Computed values

Compound; System; Method; Remark; Enthalpy of mixing from the two-dimensional end members MgFeClBr3 and MgFeClI3 of the same structure type [meV per atom]
MgFeClI2Br; free-standing 2D crystal; PBEsol; doubtful; -7.582